Computed values

IrPd3 (Pm-3m, no. 221) by PET-OMat-S (machine-learned potential) -> speed of sound (shear waves, polycrystal) 2.261 km/s, θ_D^el 306.3 K
CoNi2Fe (P4/mmm, no. 123) by EAM (force field) -> speed of sound (shear waves, polycrystal) 2.712 km/s, θ_D^el 404.9 K
NiPd3 (Pm-3m, no. 221) by PET-OMat-S (machine-learned potential) -> speed of sound (shear waves, polycrystal) 2.220 km/s, θ_D^el 306.1 K
Ba2N2C2S2ICl (Pm) by MACE-MPA-0+D3(BJ) (machine-learned potential) -> speed of sound (shear waves, polycrystal) 1.645 km/s, θ_D^el 186.1 K
NbMo2 (Fmmm, no. 69) by PBE -> speed of sound (shear waves, polycrystal) 3.183 km/s, θ_D^el 416.9 K
Sc3In3Ga2BAl3N12 (P3) by PET-OMat-S (machine-learned potential) -> speed of sound (shear waves, polycrystal) 3.813 km/s, θ_D^el 545.6 K
Sc3In2AlN6 (P2/m) by PET-OMat-S+D3(BJ) (machine-learned potential) -> speed of sound (shear waves, polycrystal) 4.771 km/s, θ_D^el 701.5 K
AgCuAl2 (Imm2, no. 44) by PW91 -> speed of sound (shear waves, polycrystal) 2.483 km/s, θ_D^el 333.3 K
SrCaZnN2 (Cmcm) by PBEsol -> speed of sound (shear waves, polycrystal) 3.085 km/s, θ_D^el 396.1 K
Sc2GaAl3N6 (Cm) by PET-MAD-S 1.6 (machine-learned potential) -> speed of sound (shear waves, polycrystal) 4.620 km/s, θ_D^el 673.1 K
Mg3ZnCd2S3Se3 (P31m, no. 157) by r2SCAN+D3(BJ)-ATM -> speed of sound (shear waves, polycrystal) 2.200 km/s, θ_D^el 254.1 K
Al2AsSb (R3m, no. 160) by LDA -> speed of sound (shear waves, polycrystal) 2.903 km/s, θ_D^el 327.7 K
La4AlGa3O12 (R-3, no. 148) by MACE-MPA-0 (machine-learned potential) -> speed of sound (shear waves, polycrystal) 3.515 km/s, θ_D^el 511.7 K
LaScAs2O8 (I-4m2, no. 119) by MACE-MPA-0 (machine-learned potential) -> speed of sound (shear waves, polycrystal) 2.891 km/s, θ_D^el 402.8 K
Cd4TeS3 (P-43m, no. 215) by PBE -> speed of sound (shear waves, polycrystal) 1.790 km/s, θ_D^el 196.3 K
CsSrBr2Cl (Pm, no. 6) by PBEsol -> speed of sound (shear waves, polycrystal) 1.367 km/s, θ_D^el 134.2 K
K4SbP2 (Cmcm) by PET-MAD-S 1.6 (machine-learned potential) -> speed of sound (shear waves, polycrystal) 2.199 km/s, θ_D^el 226.8 K
Hg8SeSTe6 (Amm2, no. 38) by Stillinger-Weber (force field) -> speed of sound (shear waves, polycrystal) 1.390 km/s, θ_D^el 146.8 K
Zn3NiTiSiO8 (R3m) by rigid-ion Morse (force field) -> speed of sound (shear waves, polycrystal) 3.959 km/s, θ_D^el 610.5 K
Ta3Nb3C4N2 (C2, no. 5) by PET-OMat-S (machine-learned potential) -> speed of sound (shear waves, polycrystal) 3.749 km/s, θ_D^el 541.9 K
Li4Ta3NbO12 (R3) by SevenNet-l3i5+D3(BJ) (machine-learned potential) -> speed of sound (shear waves, polycrystal) 3.119 km/s, θ_D^el 469.8 K
Th3Sc (Pm-3m, no. 221) by PET-MAD-S 1.6 (machine-learned potential) -> speed of sound (shear waves, polycrystal) 1.409 km/s, θ_D^el 154.0 K
AlGa3P2As2 (Pm, no. 6) by GFN1-xTB (tight binding) -> speed of sound (shear waves, polycrystal) 2.857 km/s, θ_D^el 334.1 K
Ti4Co4SbAs3 (P-43m, no. 215) by PBEsol -> speed of sound (shear waves, polycrystal) 3.569 km/s, θ_D^el 482.4 K
Li4ZnCd3As4 (P-43m, no. 215) by PET-OMAD-S (machine-learned potential) -> speed of sound (shear waves, polycrystal) 2.506 km/s, θ_D^el 308.2 K
Ta3Nb4VC6N2 (Cm, no. 8) by MACE-MPA-0 (machine-learned potential) -> speed of sound (shear waves, polycrystal) 2.932 km/s, θ_D^el 438.4 K
SiGe3S4Se4 (P1, no. 1) by PET-OMAD-S+D3(BJ) (machine-learned potential) -> speed of sound (shear waves, polycrystal) 2.052 km/s, θ_D^el 239.2 K
AlGa3Sb4 (P-43m, no. 215) by PBE+D3(BJ) -> speed of sound (shear waves, polycrystal) 2.412 km/s, θ_D^el 260.0 K
CsRbSnCl6 (F-43m, no. 216) by r²SCAN -> speed of sound (shear waves, polycrystal) 1.461 km/s, θ_D^el 154.5 K
CdMgZn2S2Se2 (P2) by PET-OMat-S (machine-learned potential) -> speed of sound (shear waves, polycrystal) 2.308 km/s, θ_D^el 266.5 K
CdMgZn2Se4 (P-42m, no. 111) by PET-OMat-S (machine-learned potential) -> speed of sound (shear waves, polycrystal) 2.139 km/s, θ_D^el 240.6 K
Co3Au (Pm-3m, no. 221) by EAM (force field) -> speed of sound (shear waves, polycrystal) 2.079 km/s, θ_D^el 299.4 K